Ba7Bi2O12 (space group R32, No. 155); r2SCAN+rVV10; volume 18.6 Å³/atom
HgNa2O4Si (space group Pc, No. 7), H at an interstitial site (H_{i}); the study of a defect in HSE06 (with r2SCAN's lattice and size correction); formation energy of interstitial H⁺ at the valence-band top, from H2 gas, by HSE06 -1.79 eV